Computed values

r²SCAN run on Ti4CuGaC2 (space group P-6m2) finished: J_s = 0.065 T, spin polarization P at the Fermi energy = -9 %
r2SCAN+U run on CrP4O11 (space group P21/c) finished: J_s = 0.22 T
r²SCAN run on Pu2H3Se (space group P63/mmc) finished: J_s = 1.42 T, spin polarization P at the Fermi energy = 100 %
r²SCAN run on CoSn4Bi (space group C2/c) finished: J_s = 0.048 T, spin polarization P at the Fermi energy = -13 %
r2SCAN+U run on FeSn3(PO4)6 (space group R3) finished: J_s = 0.20 T
r²SCAN run on Y7Rh2Pd2 (space group Imm2) finished: J_s = 0.036 T, spin polarization P at the Fermi energy = 10 %
r²SCAN run on ZrCo2GaAl4 (space group I4/mmm) finished: J_s = 0.045 T, spin polarization P at the Fermi energy = 19 %
r²SCAN run on CrMn3Ir12 (space group P4/mmm) finished: J_s = 0.20 T, spin polarization P at the Fermi energy = 21 %